formula  method  remark  substitution energy (Pt taken from solid Pt, Rh returned to solid Rh) [eV]  segregation energy (from the like site 3.7 Å deep, negative if this site is favored) [eV]
platinum replacing one host atom in the outermost plane of the rhodium (100) surface  rev-vdW-DF2  this method missed its lab check on pure metals  -0.38  -0.31